{"formula": "amorphous SiO2 with 4.1 OH per nm²", "case": "etch step (*O)2SiF2 + HCl(g) → (*O)SiClF2 + *OH (HCl breaking the Si-O back bond), at a site where one Si atom starts bonded to F at 1.58, F at 1.58, O at 1.59, O at 1.61 Å, 1.45 nm² cell", "xc": "rev-vdW-DF2//r²SCAN+rVV10", "remark": "not checked against measurements; one patch of a glass that a learned potential made; one site of one small amorphous model; the reference surface relaxed to a lower form; the surface is metastable, as it has a lower form", "binding energy of the reactant on the surface before reaction (negative if bound) [eV]": -0.32, "reaction energy referenced to the separated reactants [eV]": 0.28, "reaction energy from the separated reactants to the product, at the best site found [eV]": -0.04}
{"formula": "gas-phase dissociation InMe(NMe2)⁻ → InMe⁻ + NMe2", "xc": "ωB97M-V//ωB97X-D3(BJ)", "remark": "not checked against measurements", "energy change on dissociation at 0 K [eV]": 2.54}
{"formula": "the reaction CO* → C* + O* on Si-terminated IrSi(011) (axes b < a < c)", "xc": "r²SCAN+rVV10//rev-vdW-DF2", "remark": "not checked against measurements", "ΔE of reaction with adsorbates at infinite separation [eV]": 1.65}
{"formula": "gaseous IrCp(CO)(SMe2)", "case": "name: carbonyl(cyclopentadienyl)(dimethyl sulfide)iridium", "xc": "r²SCAN-D4//ωB97X-D3(BJ)", "remark": "not checked against measurements", "vertical ionisation energy (VIE) [eV]": 6.50, "IP_ad [eV]": 6.33}
{"formula": "Si-I", "case": "complex formed by a substitutional Zn dopant and a substitutional Zn dopant, charge 0, spin 1, about D3d symmetry, nucleus: Zn with 3 Si at 2.38 Å and 1 Zn at 2.80 Å, part of the defect, 2.38 Å from the atom with the most spin, mean of 2 alike", "xc": "PBEsol on HSE06 geometries", "remark": "the ground state is unsure; probably depends on the cell's size", "quadrupole coupling constant of ⁶⁷Zn [MHz]": 50.4, "spin-up minus spin-down electron count in the atom's Voronoi cell [electrons]": 0.094}
{"formula": "substitutional Pd on the S site in freestanding 2H-WS2 monolayer", "xc": "rev-vdW-DF2", "remark": "not checked against measurements", "formation energy when neutral (from fcc Pd and α-S) [eV]": 2.75}
{"formula": "amorphous organosilica (SiCOH) with a quarter of its siloxane linkages replaced by Si-CH2-Si (represented by Si32C16O48H32)", "case": "one N2 molecule, bottleneck ring of one model cell (7 Si, 1 C, 6 O), center-to-nearest-atom distance 1.53 Å in the undisturbed glass, minimum contact distance 2.38 Å (N···H)", "xc": "rev-vdW-DF2 on r²SCAN+rVV10 geometries", "remark": "not checked against measurements; the glass is a bond-switching model; the top is approximate, as no saddle converged", "activation energy for permeation, from the gas phase to the top of the easiest path through the glass [eV]": 1.01, "percolation barrier for diffusion through the glass, measured from the deepest site [eV]": 1.29}
{"formula": "non-crystalline In–Ga–Zn oxide with [In]:[Ga]:[Zn] = 3:1:1", "case": "O atom (bonded to 2 In and 2 Zn; 3.89 Å from the defect) at an O vacancy (charge +2; the missing O was bonded to 3 In; nearest metals In at 2.1 Å, In at 2.2 Å, In at 2.3 Å, In at 3.2 Å and In at 3.3 Å)", "xc": "r2SCAN meta-GGA", "remark": "such values missed their lab check; a learned potential made the glass", "NQCC C_Q for ¹⁷O [MHz]": 2.74, "asymmetry parameter of the nuclear quadrupole interaction": 0.29}
{"formula": "removal of one hydrogen atom from an isolated MoHCl molecule to leave MoCl", "xc": "r²SCAN-D4//ωB97X-D3(BJ)", "remark": "not checked against measurements", "ΔE_diss(0 K) [eV]": 2.44}
{"formula": "CH2C* dissociation to CHC* + H* over Si-terminated HfSi(210) (lattice constants b < c < a)", "xc": "r²SCAN+rVV10//rev-vdW-DF2", "remark": "the same calculation in rev-vdW-DF2 missed its lab check", "intrinsic activation energy of the surface step, from the adsorbed reactant [eV]": 1.11}
{"formula": "bulk HfF4", "sg": "C2/c", "case": "etch reaction HfF4(s) + HCOOH(g) → HfF3(HCOO)(g) + HF(g)", "xc": "ωB97M-V//r²SCAN+rVV10", "remark": "only r2SCAN+rVV10 has a lab check's verdict", "net reaction energy per atom removed [eV]": 2.93}
{"formula": "the reaction TiCpNCl* → TiCpN* + Cl* on N/Ti-terminated TiN(100)", "xc": "harmonic transition-state theory on rev-vdW-DF2", "remark": "this method missed its lab check on barriers", "lg(k_fwd/s⁻¹) at 200 °C": 0.7, "lg(k_fwd/s⁻¹) at 300 °C": 2.9, "lg(k_fwd/s⁻¹) at 400 °C": 4.4, "common logarithm of the rate constant of the back reaction in s⁻¹ per site, at 300 °C and unit coverages": 10.1}
{"formula": "low-density a-InGaZnO4 model with ρ = 5.53 g·cm⁻³", "case": "Ga atom (neighbours O at 1.80, 1.81 and 1.85 Å; nearest metal In at 3.01 Å; 1.34 Å from the defect) at an O vacancy (charge +1; the missing O was bonded to 2 In and 1 Ga; nearest metals Ga at 1.3 Å, In at 1.9 Å, In at 2.7 Å, Ga at 3.3 Å and Zn at 3.6 Å)", "xc": "HSE06 on r²SCAN geometries", "remark": "not checked against measurements; a learned potential made the glass; this method's Ga and In couplings were 30 to 70% too small in two measured radicals; the isotropic part lacks core polarization; this form is never the stable one in HSE06", "A_iso(⁶⁹Ga) [MHz]": 847, "⁶⁹Ga principal hyperfine coupling (smallest in magnitude) [MHz]": 792, "gallium-69 principal hyperfine parameter A of intermediate magnitude [MHz]": 795, "⁶⁹Ga HFC tensor principal value of greatest magnitude [MHz]": 954}
{"formula": "substitutional Cl on the O site in amorphous In-Zn-O (In:Zn = 1:1)", "xc": "HSE06 (relaxed in HSE06)", "remark": "a learned potential made the glass; not checked against measurements; some sites trap no further electrons; some of its traps are shallow in r2SCAN, and may ionise in a larger cell", "site-to-site standard deviation of the +1/-1 thermodynamic transition level [eV]": 0.32}
{"formula": "C2H5Cl⁻(g, loosely bound complex) → C2H5(g) + Cl⁻(g)", "case": "parent molecule: chloroethane", "xc": "ωB97M-V//ωB97X-D3(BJ)", "remark": "not checked against measurements", "energy change on dissociation at 0 K [eV]": 0.19}
{"formula": "Si2N2O", "sg": "Cmc21", "case": "O on N's site, charge -2, spin 1/2, about C1 symmetry, nucleus: O with 3 Si at 1.75 to 1.88 Å, part of the defect, 1.78 Å from the atom with the most spin", "xc": "DD-PBE0 on HSE06 geometries", "remark": "this charge is never the stable one", "¹⁷O Fermi contact term [MHz]": -5.44, "uniaxial hyperfine constant b of the oxygen-17 nucleus (A∥ = a + 2b) [MHz]": -9.74, "CQ(¹⁷O) [MHz]": -2.17, "spin-up minus spin-down electron count in the atom's Voronoi cell [electrons]": 0.059}
{"formula": "reaction ScCp3* → Sc(cyclo[CCHCHCHCH])Cp2* + H* on Al/Sc-terminated Al3Sc(111)", "xc": "r²SCAN+rVV10//rev-vdW-DF2", "remark": "this method puts whole depositions too far uphill; the surface itself rearranges", "ΔE of reaction with adsorbates at infinite separation [eV]": -0.93}
{"formula": "wz-GaN", "case": "(0001) film strained biaxially by -3%, single-domain switching through the nonpolar layered hexagonal structure", "xc": "r²SCAN+rVV10", "remark": "not checked against measurements", "ferroelectric switching energy barrier [meV per formula unit]": 720.8}
{"formula": "a shorted capacitor of polar (Pca21) HfO2 (001) between Co-ended CoSi2(001) electrodes", "case": "8 cation planes thick, fluorite-type CoSi2 strained to fit the film, abrupt single-domain model, polarization counted from cubic fluorite", "xc": "PBEsol on r²SCAN+rVV10 geometries", "remark": "not checked against measurements; the electrode is strained by up to 5.6%", "normal component of the electric field within the film (negative if directed against the polarisation) [MV/cm]": 6.4}
{"formula": "β-Si3N4(0001) functionalized with NH2 at 6.0/nm² and NH at 6.0/nm²", "case": "band of the rock of SiH3 bonded to N (mixed with the skeletal bend at Si bonded to four N; the higher in wavenumber of 2 such; one mode per cell) at the reacting site after the step N-H* + SiH3(NiPr2) → N-SiH3* + HNiPr2, 1.5 nm² per periodic cell", "xc": "rev-vdW-DF2", "remark": "such values missed their lab check in r2SCAN+rVV10; the product may have lower forms", "wave number (harmonic) [cm^-1]": 784}
{"formula": "isolated neutral Ru–Te diatomic system", "case": "lowest-energy electronic state found", "xc": "scalar-relativistic r²SCAN", "energy spacing of the two most stable electronic configurations identified at an interatomic distance of 2 Å [eV]": 0.31, "energy spacing of the two most stable electronic configurations identified at an interatomic distance of 2.2 Å [eV]": 0.53}
{"formula": "gas-phase ion-pair dissociation e⁻ + InCl2(OH) → InCl(OH)⁺ + Cl⁻ + e⁻", "xc": "PBE0-D3(BJ)//ωB97X-D3(BJ)", "remark": "not checked against measurements", "thermodynamic threshold energy at 0 K [eV]": 8.06}
{"formula": "the aqueous cleavage of the Si-C bond of SiF3-CH3 (a cluster model of a low-k organosilicate) by two HF", "case": "3 further explicit waters, etchant at 1 mol/L, its parts already together, associative path", "xc": "r²SCAN-D4/SMD//B3LYP-D4", "remark": "this method missed its lab check", "effective activation Gibbs energy at 25 °C (maximum rise above the lowest preceding minimum, reactants included) [kJ/mol]": 123.0, "log10 of the Eyring rate constant per bond (s⁻¹) at 25 °C and 1 M preassociated etchant": -8.8}
{"formula": "C15 ScAl2", "xc": "RPBE//rev-vdW-DF2", "formation energy [eV/atom]": -0.48, "lab value": "formation enthalpy -141.6 kJ/mol (reaction calorimetry)"}